Simulation summary

K2CoV2O7 (P-421m) by r2SCAN+U => effective density of valence states at 300 K 7.5e+20 per cm³, distance to the next valence band of its spin 0.00 eV, distance to the valence top of the other spin 0.32 eV
SnTa3(PO4)6 (R3) by r2SCAN => effective density of valence states at 300 K 5.9e+20 per cm³
Ca₃Er₂PuN₆ (#12) by r2SCAN => effective density of valence states at 300 K 3.8e+19 per cm³, distance to the next valence band of its spin 0.81 eV, distance to the valence top of the other spin 1.04 eV
U(BH₄)₃ (#226) by r2SCAN => effective density of valence states at 300 K 1e+21 per cm³, distance to the next valence band of its spin 0.00 eV
K2NpPuTe4 (P2/m) by r2SCAN+rVV10 => effective density of valence states at 300 K 5.2e+19 per cm³, distance to the next valence band of its spin 0.07 eV, distance to the valence top of the other spin 0.76 eV
MnPdAsO₆ (#15) by r2SCAN+U => effective density of valence states at 300 K 9e+19 per cm³, distance to the next valence band of its spin 0.04 eV, distance to the valence top of the other spin 0.23 eV
MnVF₅ (#15) by r2SCAN+U => effective density of valence states at 300 K 5.9e+20 per cm³, distance to the next valence band of its spin 0.12 eV
RbNpS2 (R-3m) by r2SCAN+rVV10 => effective density of valence states at 300 K 4.8e+19 per cm³, distance to the next valence band of its spin 0.17 eV, distance to the valence top of the other spin 2.32 eV
Cu2Mg2(PO4)2(OH)2·5H2O (C2/c) by r2SCAN+rVV10 => effective density of valence states at 300 K 1.1e+21 per cm³, distance to the next valence band of its spin 0.00 eV
C₁₀H₈CoN₁₄ (#15) by r2SCAN+rVV10 => effective density of valence states at 300 K 9.2e+20 per cm³, distance to the next valence band of its spin 0.01 eV
Sr3Co2WO9 (C2/m) by r2SCAN+U => effective density of valence states at 300 K 1e+20 per cm³, distance to the next valence band of its spin 0.11 eV, distance to the valence top of the other spin 0.32 eV
Ca₃Ni₂Si₄O₁₄ (#15) by r2SCAN+U => effective density of valence states at 300 K 7.2e+20 per cm³, distance to the next valence band of its spin 0.00 eV, distance to the valence top of the other spin 0.01 eV